Simulation summary

The (111) face of cubic Ga₃Ti (Pm-3m) (9.1 Å thick film) was studied in PBEsol, where its work function equals 4.3 eV.
Within PBE, the (110) face of tetragonal Zn₂CuAg (P4/mmm) (8.5 Å thick film) is found to have a work function of 4.6 eV.
The (101) face of tetragonal TlNi₂S₂ (I4/mmm) (7.1 Å thick film) was studied in r2SCAN, where its work function equals 4.8 eV.
Within PBE, the (001) face of B31 manganese monophosphide (5.8 Å thick film) is found to have a work function of 5.0 eV.
Within PBEsol, a (001) film of Mo (about 8 Å thick, with Ag for the outermost Mo) is found to have a work function of 4.6 eV.
Within PBEsol, a slab model of the (11-20) surface of CuTi (~8 Å thick, outermost Ti replaced by Al) is found to have a work function of 4.4 eV.
The (100) surface of BiAs (C2/m) (3.6 Å film) was studied in PBEsol, where its work function equals 4.7 eV.
Within WC, a slab model of the (10-10) surface of elemental silver (~7 Å thick, outermost Ag replaced by In) is found to have a work function of 4.3 eV.
Within PBEsol, the (110) face of tetragonal tungsten digermanide (I4/mmm) (9.4 Å thick film) is found to have a work function of 4.5 eV.
Within PBEsol, the (10-10) face of rhombohedral AlMg (R-3m) (5.3 Å thick film) is found to have a work function of 3.9 eV.
Within PBE, the (10-10) face of rhombohedral TaHfC₂ (R-3m) (5.6 Å thick film) is found to have a work function of 4.2 eV.
The (100) face of beta-antimony(III,V) oxide (8.7 Å thick film) was studied in LAK, where its work function equals 7.1 eV.
A (110) film of WMo2 (about 9 Å thick) was studied in PBEsol, where its work function equals 4.8 eV.
A neutral Te_Bi center (site 2 of 3) in a sheet of Bi₃SbSe₂Te₄ (calculated in a cell of 20 atoms) was studied in PBE+D3(BJ) (remark: doubtful), where its work function equals 4.7 eV.
Within PBE, the (11-20) face of trigonal Co₂Ir (P-3m1) (6.6 Å thick film) is found to have a work function of 4.6 eV.
An ultrathin sheet of monoclinic ReMo₃S₅Te₃ (Cm) (1-layer) was studied in PBE+D3(BJ) (remark: doubtful), where its work function equals 4.7 eV.